First-principles data

VNiAs [Pnma], +3% uniaxial strain along [100] by HSE06 → theoretical band-gap energy 0.00 eV
Co2BiAsS2 [P2_1] by PBEsol (remark: doubtful: the gap is so narrow that the bands may be inverted) → direction-averaged hole mass m_h (harmonic mean) 0.445 m₀
VMoPt8 [P4/m] by BLYP (remark: doubtful: it includes the strain energy of another functional's geometry) → formation enthalpy -0.24 eV atom⁻¹
CsVAs2O7 [C2], (010) in-plane biaxial strain of +3% by r2SCAN → length of lattice vector a 7.818 angstrom, b 8.383 angstrom, c lattice constant 6.492 angstrom, ρ 3.479 g cm⁻³, ⟨d_NN⟩ 1.851 angstrom, distance from vanadium to the closest atom in its first coordination shell 2.000 angstrom
Mn6Co7 [R-3m] by SevenNet-l3i5 (machine-learned potential) (remark: without LO-TO splitting) → top zone-centre optical mode 481 1/cm
LaCe2SnO [P4/mmm] by HSE06 → theoretical band-gap energy 0.00 eV
Hf6Co4Cu5Au [Amm2], at 12 GPa by OFR2 → DOS within ~0.4 eV of E_F 0.693 states/eV per atom
InGeTe3 [R-3], (0001) in-plane biaxial strain of -3% by rev-vdW-DF2 → total energy per atom referenced to zero strain 16.08 meV atom⁻¹, ⟨σ_∥⟩ (tension positive) -2.778 GPa
Mo4Pt5Pd [P4/mmm] by PBEsol → theoretical band-gap energy 0.00 eV
W3InO9 [P6mm] by r2SCAN → length of lattice vector a 7.426 angstrom, c lattice constant 3.814 angstrom, ρ 7.387 g cm⁻³, ⟨d_NN⟩ 1.982 angstrom
YLu2Au3 [P4/mmm] by r2SCAN → ρ 12.92 g cm⁻³, ⟨d_NN⟩ 3.042 angstrom, length of lattice vector a 3.540 angstrom, c lattice constant 10.56 angstrom, mean bond length between the Lu site and its 14 nearest neighbours 3.246 angstrom
AgAlFBr3 [P1] by PBEsol → direction-averaged hole mass m_h (harmonic mean) 2.059 m₀